Computed values

α-quartz SiO2(10-10) with 7.6 vicinal silanols per nm², band of the Si-O stretch of OH bonded to Si (mixed with the motion of the slab's own bonds; the higher in wavenumber of 2 such; 5 modes per cell), computational cell 1.3 nm² in area by rev-vdW-DF2 (remark: not checked against measurements) => infrared intensity (per cell, field normal to the surface) 450 km/mol
melt-quenched amorphous InGaZnO4 (quench rate 3 K/ps), Zn atom (neighbours O at 1.95, 2.03, 2.04, 2.09 and 2.30 Å; nearest metal Zn at 2.76 Å; 5.06 Å from the defect) at an O vacancy holding one H (charge 0; as H on metal; the missing O was bonded to 1 In, 1 Ga and 1 Zn; nearest metals Ga at 2.0 Å, In at 2.0 Å, Zn at 2.1 Å, Zn at 2.8 Å and Ga at 3.0 Å) by HSE06 on r2SCAN geometries (remark: not checked against measurements; a learned potential made the glass; it may ionize in a larger cell; the isotropic part lacks core polarization; this form is never the stable one in HSE06) => isotropic ⁶⁷Zn hyperfine coupling 27.6 MHz, principal ⁶⁷Zn hyperfine value (smallest in size) 26.6 MHz, principal ⁶⁷Zn hyperfine value (middle in size) 27.0 MHz, principal ⁶⁷Zn hyperfine value (largest in size) 29.1 MHz